DFT results

A surface Ru atom (bonded to H and 9 Ru, and to C of the adsorbate; 1.1 Å below the adsorbate-free surface's top heavy atom) beside intact adsorbed CoCp2 on Ru(0001), with a quarter layer of O in hcp hollows (2×2) (coverage 0.99 per nm²) was studied in r²SCAN+rVV10, where its r(Ru-H) equals 1.82 Å, its smallest bond length d(Ru–Ru) equals 2.61 Å, its d_max(Ru–Ru) equals 2.73 Å and its interatomic distance of the Ru-C bond (substrate to adsorbate) equals 2.22 Å.